Within PBEsol, Pt₄CuAl₃ [No. 123] (with the lattice vectors of Ni₄CuAl₃) is found to have a density of states N(E) averaged over approximately EF ± 0.2 eV of 0.341 states/eV per atom.